crystal  system  functional  remark  bond length Si-Si [Å]  shortest bond length Si-Ti [Å]  longest bond length Si-Ti [Å]  bond length Si-Si (to the adsorbate) [Å]
bare C54-TiSi2(001)  surface Si atom (bonded to 2 Si and 4 Ti, and to Si of the adsorbate; 0.1 Å below the adsorbate-free surface's top heavy atom; one of 2 alike) beside reacted SiBr4 (split into Br2Si (on Si and Ti) and 2 × Br (on Ti)), coverage 0.64 per nm²  r²SCAN+rVV10  the thin slab distorts; the surface is metastable, as it has a lower form; other products may be lower  2.46  2.53  3.00  2.24